DFT results

- Y6Ru4ZnCd in P4/mmm, -0.75% uniaxial strain along [001]: r2SCAN meta-GGA density of states N(E) averaged over approximately EF ± 0.4 eV 0.601 states/eV per atom, uniaxial stress (+ tensile, − compressive) -0.521 GPa
- monoclinic C2H12F6N6Ti in C2/m, +1.2% biaxial strain parallel to (001): G0W0+BSE RI at 589 nm (incl. excitons) 1.474